Calculated properties

At the r²SCAN+rVV10 level, Au$_6$Pd$_4$Po$_4$Te$_7$ in P-3m1 shows a density of 10.80 g/cm³, an E$_{compound}$ − E$_{competing}$ phases of 121 meV atom⁻¹, a cohesive energy per atom of 3.31 eV per atom and a total DOS at the Fermi energy of 0.49 per eV per atom.
According to the Bethe-Salpeter equation (on r²SCAN's bands), O$_6$Te$_2$Ti in P2$_1$/c (gap: G0W0) has a S$_1$ exciton binding energy (BSE) of 1.214 eV, an energy of the first bright exciton relative to the lowest singlet exciton of 175 meV, an energy of the first non-dark singlet exciton relative to the lowest singlet of 154 meV, a total oscillator strength density of the lowest-lying bright exciton of 0.28 per nm³, an oscillator strength of the first bright exciton along its strongest polarization direction of 0.9 per nm³ and an exciton singlet–triplet splitting of 79.2 meV.
At the r²SCAN+U level, Cu$_2$O$_2$Pb in C2/c (temperature: 300) shows a r2SCAN+U Boltzmann-transport lattice thermal conductivity κ$_l$ along the highest-κ direction at room temperature of 3.47 W/(m·K), a κ$_l$,avg (300 K, isotopically pure, BTE, r²SCAN+U) of 2.85 W/(m·K), a Γ$_{4ph}$/Γ$_{total}$ of heat-carrying phonons at room temperature (r2SCAN+U, BTE) of 20.6 %, a mean free path at which the normalized cumulative κ$_{ph}$ reaches 0.5 at room temperature in r²SCAN+U BTE calculations of 18.6 nm, a κ$_L$ along a at room temperature (BTE, r2SCAN+U) of 3.35 W/(m·K) and a b-axis lattice thermal conductivity κ$_l$ at room temperature from Boltzmann transport theory at the r²SCAN+U level of 2.48 W/(m·K).
At the r²SCAN+U level, Cr$_3$LaO$_6$ in Pnma shows a calculated energy band gap of 2.65 eV.